Computed values

Q: What does r2SCAN+rVV10 give for the reaction Ru(EtCp)(NC4H4) → C11H12NRu* + H* (by C-H scission; Ru(EtCp)(NC4H4) = (ethylcyclopentadienyl)(pyrrolyl)ruthenium) on bare Co(0001) slab (0.84 nm² periodic slab model) (remark: this method missed its lab check on barriers; a higher saddle may lie on the way; crowded by its periodic images; the adsorbed molecule has a nearly broken bond)?
A: The activation barrier from the adsorbed state is 1.29 eV.

Q: What does HSE06-D3(BJ)//r2SCAN+rVV10 with a ωB97M-V cluster correction give for the etch step (*Si)2SiH2 → the surface without it + SiH2(g) (SiH2 leaving; once the site has reacted with 1 H2) on H/Si(100)-(2×1) with H-Si-Si-H dimers (lateral cell size: 1.18 nm²) (remark: r2SCAN+rVV10 missed its lab check on barriers; no saddle was found)?
A: The activation barrier is 4.80 eV.